Crystal; System; Method; Remark; Result
an O vacancy near the interface of amorphous Al2O3 on amorphous InGaZnO4; 6.4 Å into the amorphous InGaZnO4 from interface 1, at a site bonded to 2 In + 2 Zn, Fermi level at the VBM of amorphous InGaZnO4, against O2 molecules; HSE06; "one site in one model; the defect moves or rebonds away from this site; not converged with the cell's size; a lower structure may be missing; not checked against measurements"; formation energy (charge +2) -2.91 eV
SiF3 on Rh(211); -; r²SCAN+rVV10//rev-vdW-DF2; "the same calculation in rev-vdW-DF2 missed its lab check; the slab's lower magnetic state isn't used"; formation energy (against HF(g), SiH4(g) and H2(g)) -5.53 eV
O at an interstitial site in amorphous In-Ga-Zn oxide (In:Ga:Zn = 1:3:6 at. ratio); at a site where it rests at charge 0 as a peroxide ion, with O bonded to Ga at 1.92 Å, Zn at 2.13 Å, Zn at 2.19 Å, and O bonded to Zn at 2.08 Å, Ga at 2.08 Å, Fermi level at the conduction band minimum, against ½O2; HISS; "a learned potential made the glass; not checked against measurements, and a related check on crystals missed; a single hole may be bound too weakly; one site in one model; a lower form of another sort isn't counted"; formation energy (charge -1) -0.18 eV
SiH2OCH(CH2N(CH3)2)(CH3)(ads) on Ni2Si(100) with Ni surface termination (δ phase, axis convention b < a < c); -; rev-vdW-DF2; this method missed its lab check; formation energy (against CH4(g), NH3(g), H2O(g), SiH4(g) and H2(g)) 0.95 eV
COH adsorbed on Al/Ir-terminated IrAl(110); -; optB88-vdW//rev-vdW-DF2; the same calculation in rev-vdW-DF2 missed its lab check; formation energy (against CH4(g), H2O(g) and H2(g)) 1.52 eV
a-In-Ga-O (In:Ga = 1:5) containing an O_i defect; site that forms a peroxide in charge state 0, with O–Ga bond lengths of 1.97 and 2.01 Å for one O and 1.92 and 2.02 Å for the other, EF at the CBM, referenced to ½O2; DD-PBE0; "a learned potential made the glass; not checked against measurements, and a related check on crystals missed; a single hole may be bound too weakly; one site in one model"; formation energy (charge -1) -0.07 eV
interstitial N2 molecule in amorphous In-Ga-Zn oxide (In:Ga:Zn = 3:1:2); site next to a void, relaxing at q = 0 to an N2 molecule with no N–metal bonds, Fermi level at the CBM, referenced to gas-phase N2; HSE06; "a learned potential made the glass; not checked against measurements; without dispersion; one site in one model"; formation energy (charge 0) 0.19 eV
SiH3SiH2 on Si-terminated C54 TiSi2(111) with 10.3 preadsorbed Cl atoms per nm²; A = 1.36 nm²; optB88-vdW//rev-vdW-DF2; "the same calculation in rev-vdW-DF2 missed its lab check on clean surfaces; the surface itself rearranges; the layer rearranges into a higher form than its reference, and a lower one may exist; the layer has a lower arrangement that the search missed; may include a further rebuilding of the surface"; "formation energy (against SiH4(g) and H2(g)) -0.32 eV; change in adsorption energy from the clean surface (positive if weaker) 0.16 eV"
near-interfacial nitrogen vacancy in the Al2O3/GaN(0001) system; 1.5 Å into the GaN from interface 1, the Ga face, (0001), of GaN against Al2O3, at a site bonded to 4 Ga, Fermi level at the VBM of GaN, against N2 molecules; r2SCAN; "one site in one model; not checked against measurements"; "formation energy (charge 0) 4.08 eV; formation energy (charge -1) 6.24 eV"
F interstitial in amorphous InGaZnO4 (cooling rate 3 K/ps); fluoride site at q = -1, bond lengths F–Zn 1.96 and 2.02 Å, F–Ga 2.28 Å, EF at the CBM, relative to ½F2; HSE06 (relaxed in HSE06); "a learned potential made the glass; not checked against measurements; one site in one model; includes a lasting rearrangement of the glass"; formation energy (charge -1) -2.64 eV
CH3CH2CH2 on Ni(111); -; RPBE//rev-vdW-DF2; the same calculation in rev-vdW-DF2 missed its lab check; formation energy (against CH4(g) and H2(g)) 2.88 eV
CH2CC adsorbed on Si-terminated NiSi2(111); -; r²SCAN+rVV10//rev-vdW-DF2; the same calculation in rev-vdW-DF2 missed its lab check; formation energy (against CH4(g) and H2(g)) 4.99 eV